First-principles data

When the reaction SnH3* → SnH* + H2(g) (elimination from an adsorbed fragment; the group's H leaves with one of its own H atoms) at two bonded surface atoms (Ge-SnH3 and Ge-H) on otherwise H-covered Ge(110) (1.36 nm² cell) is calculated with transition-state theory on HSE06-D3(BJ)//r²SCAN+rVV10 (remark: not checked against measurements; a higher saddle may lie on the way; the surface rearranged as it relaxed), the log10 k (k in s⁻¹) at 300 °C is 0.4, the log10 k (k in s⁻¹) at 400 °C is 2.3 and the log10 k (k in s⁻¹) at 500 °C is 3.7. When tetragonal (P42/nmc) HfO2 with uncompensated vacancies on 3.12% of the O sites (stress-free, Hf32O62 cell) is calculated with DFT-r2SCAN (remark: not checked against measurements), the theoretical Eg (counting any defect levels) is 1.60 eV. When interstitial F at the coincidence interface of B20 CoSi(001) with Ti-terminated TiN(111) (most stable interstitial site, one solute atom per 1.15 nm², matched at 6:15 surface cells, rotated by 0°, TiN strained by 1.5% and -2.4%) is calculated with DFT-r2SCAN (remark: not checked against measurements; an idealized interface, with no sites tried inside the TiN; may not be fully relaxed; the host has moments that may be an artifact; the interface was relaxed in a higher electronic state), the E_segr vs interstitial solute in bulk CoSi (<0 = bound) is -4.84 eV. When thermal ALD of Ru on Ru(0001) from Ru(Me-amd)2(CO)2, then Al(CH3)3 (doses: 10 Pa for 2 s then 100 Pa for 10 s, with 5 s purges, Me-amd: N,N'-dimethylacetamidinate) is calculated with a mean-field microkinetic model on rev-vdW-DF2 (worse than guessing on published processes) (remark: this model missed its lab check; the model has no sink for the precursor's carbon, so any that stays limits growth; no growth of Ru, with solid C favoured; that may be false, as this functional puts deposition too far uphill), the net number of Ru atoms deposited per unit area per cycle at 200 °C is 0.00 atoms/nm². We ran ωB97X-D3(BJ) on gaseous RhH(OAc)2⁺ (doublet, cation of: bis(acetato)hydridorhodium) and found that its Rh–H distance (center to ligand) is 1.500 Å, its shortest centre–ligand Rh–O bond distance is 1.986 Å, its longest Rh–O distance from the central atom to a ligand is 1.992 Å, its smallest H–Rh–O valence angle is 82 deg, its ∠(H–Rh–O)_max is 101 deg and its smallest O–Rh–O bond angle is 65 deg. When the reaction Si-C + HF → Si-F + H-C of one molecule with one Si-C bond in non-crystalline SiBCN with 8 atom % H (represented by Si28B24N54C8H10) (at one Si–C bond (1.82 Å) chosen for its low-lying transition state, where the attacked Si has 3 N and 1 C neighbors and the leaving C has 1 B and 2 Si, at 106° and 133° to the bond) is calculated with r²SCAN+rVV10 (remark: not checked against measurements; the glass is a bond-switching model; other bonds change too; this glass's gap and easiest reactions may be those of defects; counted from a lower form of the glass), the energy of the pre-reaction complex relative to the gas-phase molecule and the bare glass is -0.78 eV. When amorphous indium gallium zinc oxide (In:Ga:Zn = 5:1:6 in atomic ratio) with interstitial hydrogen (162-atom supercell, sample 6, EF at the CBM, referenced to ½H2) is calculated with DD-PBE0 (remark: a learned potential made the glass; not checked against measurements; includes a lasting rearrangement of the glass), the formation energy E_f at the most favorable site for OH with two neighboring trapped electrons at charge -1 is 0.13 eV. We ran rev-vdW-DF2 on the reaction CuCl* + BH2* → Cu* + BH2Cl* on Cu(111) (remark: this method puts whole depositions too far uphill) and found that its ΔrE for separately adsorbed species is -0.04 eV. We ran DFT-r2SCAN on polar orthorhombic (Pca21) ZrO2 with Ti on 6.25% of the cation sites (clamped to the polar phase's (111) plane at -1% biaxial strain, in its own lowest orientation, one quasi-random Zr30Ti2O64 cell) (remark: not checked against measurements) and found that its energy relative to the polar orthorhombic Pca2_1 film is 0.0 meV per formula unit. We ran LAK + Landauer transport on N at the symmetric Σ9 (221)[1-10] tilt GB in Rh (fcc) (solute in interstitial positions, 4.62 per nm² of boundary area) (remark: the same calculation in r2SCAN missed its lab check on pure metals' clean boundaries; may not be converged) and found that its segregation-induced change in GB specific resistance is 0.142 fΩ m², its area-normalized resistance is 0.539 fΩ m², its mean electron reflectance is 55.1 % and its Landauer conductance per unit area is 1.022 ×10¹⁵ S/m². We ran r²SCAN+rVV10 on the reaction O-H* + In(NMe2)3 → O-In(NMe2)2* + HNMe2 (first ligand exchange) on hydroxylated wurtzite ZnO(0001), OH_br density = 5.6 nm⁻² (br = bridging) (A = 1.08 nm² per surface cell) (remark: the polar slab has an unscreened field) and found that its ZPE(TS) − ZPE(adsorbed state) is -0.10 eV, its ΔZPE of the transition state relative to the separated reactants is -0.04 eV, its ZPE correction to the adsorption energy of the unreacted adsorbed state is 0.06 eV and its ZPE contribution to the overall reaction energy, with reactants and products both at infinite separation is 0.10 eV. We ran DFT-r2SCAN on cubic titanium nitride TiN (space group Fm-3m, no. 225) (uniaxial tension along [111] superimposed on a constant hydrostatic pressure of 8 GPa, other stress components relaxed, stress and strain relative to the hydrostatic state) (remark: past the first instability in r2SCAN) and found that its true stress at 20% elongation is 82.0 GPa, its true stress at 22.5% elongation is 89.7 GPa, its true stress at 25% elongation is 96.6 GPa, its true stress at 27.5% elongation is 102.9 GPa, its true stress at 30% elongation is 108.5 GPa and its true stress at 32.5% elongation is 113.3 GPa.